Calculated properties

Calculations on monoclinic ordered Sn0.25Si0.75O2 (C2, #5) with rigid-ion Morse (force field) yield a Voigt–Reuss–Hill shear modulus of 21.65 GPa and a polycrystalline Young's modulus (Hill) of 37.68 GPa.

With EAM (force field), we obtain for rhombohedral NiAg (R-3m, #166) (remark: without LO-TO splitting) a highest-frequency Γ mode without LO–TO splitting of 225 1/cm.